Calculated properties

| compound | space group | case | theory | remark | result |
|---|---|---|---|---|---|
| zirconium tungstate | C2/m | - | r2SCAN+D3(BJ) | doubtful | directionally averaged hole effective mass (harmonic mean) 3.453 m_e |
| Ga2InSb3 | Cmc21 | (110) surface plane, 4.3 Å film | r2SCAN | - | ionization potential 5.30 eV |
| Zr3Cr2N5 | C2/m | - | r2SCAN+rVV10 | - | DOS within ~0.4 eV of E_F 0.347 states/eV per atom; near-E_F spin polarization 9.96 %; maximum atom-resolved spin moment 2.469 Bohr magnetons |
| ordered Mg0.5Zn0.5Ga2O4 | C2/m | substitutional Cd impurity at the Ga site (Cd_Ga) (4-fold site), 1 in 8 | HSE06 | doubtful: it includes the strain energy of another functional's geometry | substitution energy E_sub 4.47 eV |
| TbB6 | Pm-3m | - | PBEsol+U | doubtful: the cells may be in different spin or electronic states, so their differences needn't come from the stated change | DOS within ~0.4 eV of E_F 0.621 states/eV per atom; near-E_F spin polarization -83.14 %; maximum atom-resolved spin moment 5.672 Bohr magnetons |
| Fe3Te4 | R-3 | substitutional Cl impurity at the Te site (Cl_Te) (3-fold site), 1 in 16 | r2SCAN | - | cell parameter a 10.06 Å; lattice parameter c 11.21 Å; average of the 3 shortest interatomic distances from the doping site 2.392 Å; change in average atomic volume 0.117 % |
| BaMnFeP2 | I-4m2 | - | MACE-MPA-0 (machine-learned potential) | - | K_0 85 GPa |
| SnMg4Se2STe2 | Pm | - | r2SCAN | - | theoretical energy band gap 0.84 eV |
| Co2BaS3 | Cmcm | substitutional Cl impurity at the S site (Cl_S) (4-fold site), 1 in 12 | r2SCAN+rVV10 | doubtful: it includes the strain energy of another functional's geometry | substitution energy E_sub 0.44 eV |
| Au2AgInSb | P3m1 | (11-20) surface, 4.3 Å film | MS-PBEl | - | DOS within ~0.2 eV of E_F 0.195 states/eV per atom |
| MgMoO4 | C2/c | - | PET-MAD-S 1.6+D3(BJ) (machine-learned potential) | - | G_VRH 43.62 GPa; VRH-averaged elastic modulus E 104.3 GPa; ν_VRH 0.196 |
| Rb3TaSe2Po2 | Fmm2 | (110) surface, 12.7 Å film | PBEsol | - | EA 3.26 eV |
| InCuAgAu2 | R3m | (11-20) surface plane, 5.9 Å film | r2SCAN | doubtful | DOS within ~0.2 eV of E_F 0.266 states/eV per atom |
| HgAg2GeSeTe3 | Cm | (010) surface plane, 13.3 Å film | vdW-DF2 | doubtful: it includes the strain energy of another functional's geometry | γ_surf 0.31 J m-2 |
| GaMg | Cmcm | (100) surface plane, 9.8 Å film | PBEsol | - | γ_surf 0.85 J m-2 |
| Co2YSi2 | I4/mmm | - | PBEsol+DMFT | - | largest long-lived d-shell local moment in the paramagnetic state 0.138 Bohr magnetons; largest equal-time local magnetic moment of any d shell 1.375 Bohr magnetons; ratio of the quasiparticle effective mass to the band mass 1.249 |